SiSn (space group No. 164), (10-10) face, 14.7 Å film, hydrogen-capped
functional: DFT-LDA
remark: doubtful: it includes the strain energy of another functional's geometry
surface energy relative to the bulk and H2 molecules: 0.184 J/m²